{"formula": "OZr3", "sg": "R-3c", "case": "S on the O site (S_O), substituted fraction x = 1/8", "xc": "PBEsol", "near-Fermi-level density of states (DOS, window half-width ≈ 0.4 eV) [states/eV per atom]": 0.645}
{"formula": "(10-10)-oriented CoS2Ti6 surface", "sg": "P-62m", "case": "film thickness 5.8 Å", "xc": "PBEsol", "surface energy [J m-2]": 1.72}
{"formula": "RuSc6Te2", "sg": "P31m", "case": "Mo on the Sc site (Mo_Sc) (11-fold site), substituted fraction x = 1/18", "xc": "HSE06", "remark": "doubtful: the cells may differ in a second way, such as a distortion that only some of them made, so their differences needn't come from the stated change", "substitution energy [eV]": 1.99}
{"formula": "Sb2ScY", "case": "(001) thin film, approx. thickness: 8 Å, orientation: {110} (parent cubic basis), substitution: Bi for outermost Sb", "xc": "r2SCAN", "E_vac − E_F [eV]": 3.96}